Simulation summary

| Compound | Symmetry | System | Functional | Remark | Result | experiment |
|---|---|---|---|---|---|---|
| V<sub>6</sub>HgGe | Pm-3 | Ge<sub>Hg</sub>[0], supercell size: 32 atoms | vdW-DF2 | doubtful | density of states within about 0.4 eV of the Fermi level 1.301 states/eV per atom; spin polarisation near the Fermi level -0.48 % | - |
| Ir<sub>2</sub>AlGa | P4/mmm | - | PBEsol | - | density 14.70 g/cm³; mean distance to the nearest neighbour 2.605 Å; mean distance from Ga to its 8 nearest neighbours 2.605 Å; mean distance from Al to its 8 nearest neighbours 2.605 Å | - |
| berndtite (tin disulfide) | P-3m1 | two-dimensional (2D) nanosheet, 1L | PET-OMAD-S+D3(BJ) (machine-learned potential) | - | cleavage energy 0.5 J/m2 | - |
| (001)-oriented rock-salt niobium carbide surface | - | 8.9 Å thick film | PBEsol | - | surface energy 1.7 J/m2 | NbC (Fm-3m): mean surface energy = 2.35 J/m² |
| (010)-oriented TlTaS<sub>3</sub> surface | Pnma | 5.3 Å thick film | LAK | - | electron affinity 4.9 eV | - |
| 15R-silicon carbide | - | C<sub>i</sub>[0], C-rich case, periodic cell with 40 atoms | PBEsol | - | formation energy 6.6 eV | - |
| Cu<sub>2</sub>ReBr<sub>6</sub> | R-3 | two-dimensional (2D) nanosheet, 2-layer-thick film | rev-vdW-DF2 | - | ionization potential 5.7 eV | - |
| hafnium nitride | P6<sub>3</sub>/mmc | Vac<sub>N</sub>[0], Hf-rich case, periodic cell with 36 atoms | PBE | doubtful: it includes the strain energy of another functional's geometry | formation energy -0.1 eV | - |
| 1T-SnSe2 | P-3m1 | sheet, 2 layers | r2SCAN+rVV10 | - | calculated smallest direct gap 1.200 eV | bulk SnSe2 (CdI2 type, P-3m1): smallest direct gap = 1.62 eV (single crystal, 300 K, forbidden direct transitions, optical absorption edge) |
| (110)-oriented B3 beryllium telluride surface | - | 5.9 Å thick film | revPBE | - | ionization potential 5.5 eV | - |
| stranskiite (CuZn<sub>2</sub>As<sub>2</sub>O<sub>8</sub>) | - | - | PBEsol0 | - | largest spin moment on one atom 0.754 μB | - |
| Ge<sub>2</sub>Si<sub>3</sub> | C2/m | - | PET-OMat-S (machine-learned potential) | - | formation energy 0.0 eV/atom | - |
| Si3H | - | neutral H vacancy in a sheet, 32-atom cell, H-rich | SevenNet-0 (machine-learned potential) | - | formation energy 0.6 eV | - |
| boron phosphide | P6<sub>3</sub>/mmc | two-dimensional (2D) nanosheet, 2-layer-thick film | rev-vdW-DF2 | doubtful: the k-points may have missed a band edge, or a crossing of bands | ionization potential 5.4 eV | - |
| (11-20)-oriented R8 germanium surface | - | H-terminated 12.5 Å slab | PBE | - | electron affinity 4.1 eV | - |
| 1T-titanium diselenide | - | - | PBE+D2 | - | density of states within about 0.4 eV of the Fermi level 0.322 states/eV per atom | - |